DFT results

We ran r²SCAN on NiAg (space group R-3m) (+3% biaxial strain in the (11-20) plane, other dimensions held) and found that its density of states at the Fermi level is 1.030 states/eV per atom and its average electron speed at the Fermi level is 3.290 10⁵ m/s. When WC-type NbN (space group P-6m2) is calculated with AM05, the density of states at the Fermi level is 0.115 states/eV per atom. We ran PBE on AlB2-type MgB2 (+4.5% [1-100] uniaxial strain) and found that its density of states at the Fermi level is 0.234 states/eV per atom, its average electron speed at the Fermi level is 8.503 10⁵ m/s, its energy relative to the unstrained structure is 23.04 meV/atom and its applied uniaxial stress (σ > 0 for tension) is 16.99 GPa. We ran PBE on Pt3Cd4 (space group C2/m) (-1.5% (001) biaxial strain) and found that its density of states at the Fermi level is 0.412 states/eV per atom, its energy relative to the unstrained structure is 2.270 meV/atom and its mean biaxial stress (tension positive) is -1.162 GPa.